Simulation summary

| Crystal | Symmetry | Case | Method | Result |
|---|---|---|---|---|
| T′-CuSm₂O₄ | - | - | r²SCAN | enthalpy of formation -2.90 eV per atom |
| ZnHf₂N | P6₃/mmc | - | r2SCAN, with independent particles | extinction coefficient κ of the film at a wavelength of 193 nm 1.64; refractive index n of the film at 193 nm 2.17; absorber thickness for OD = 3 at λ = 193 nm 64 nm |
| Hf₄BN₃ | R-3m | spin-orbit: if heavy | the Boltzmann equation for a metal (r2SCAN, scaled by Ziman's formula, with PBEsol's spin-orbit correction) | r2SCAN Ziman electron-phonon resistivity at 77 K, SOC-corrected where applicable 4.08 micro-ohm cm |
| Mg₂GeSiN₄ | Pc | temperature: 600, bands: hse06, carriers: electrons, doping: 19 | AMSET without the carriers' screening of phonons (r2SCAN's bands fitted to HSE06's, with spin-orbit coupling) | electron mobility at 600 K (AMSET) 72 cm²/(V s); second-best-axis μ_n at 600 K computed with AMSET 73 cm²/(V s); fraction of electron scattering due to polar phonons in the pure crystal at 600 K 87 %; Fröhlich scattering rate for electrons in the pristine material at 600 K 64.5 per ps; AMSET carrier mobility at an n-type doping level of 10¹⁹ cm⁻³ and T = 600 K 43 cm²/(V s); n-type electrical conductivity from AMSET at a carrier density of 10¹⁹ cm⁻³ and T = 600 K 69 S/cm |
| TcWTi | Cmcm | (131) face | r²SCAN | specific surface energy 3.05 J m⁻² |
| YAsS | Pnma | - | r2SCAN+rVV10 | shear modulus G 62 GPa; E 152 GPa |
| GdNbRu2 | Fm-3m | - | r²SCAN | atomic volume 17.5 Å³ per atom |
| RhPd2Be3 | P4/mmm | - | r²SCAN | calculated density 8.69 g cm⁻³; E_compound − E_competing phases -1 meV per atom; cohesive energy E_c 4.83 eV per atom; total DOS at the Fermi energy 0.13 per eV per atom |
| hexagonal CdSe | - | - | strained cells' levels (r2SCAN, without spin-orbit coupling) | hole deformation potential Ξ_h 1.8 eV |
| Re₂N | P6₃/mmc | gap: HSE06, wavelength: 365, period: 100, width: 30, height: 250 | r2SCAN, with independent particles | refractive index n of the film at 365 nm 3.91; extinction coefficient κ of the film at a wavelength of 365 nm 2.45 |
| GaY₃S₆ | Cmc2₁ | - | r²SCAN | calculated density 3.83 g cm⁻³; E_compound − E_competing phases -8 meV per atom; cohesive energy E_c 5.31 eV per atom |
| Lu3CO2 | C2/c | (110) surface | r²SCAN | specific surface energy 1.40 J m⁻² |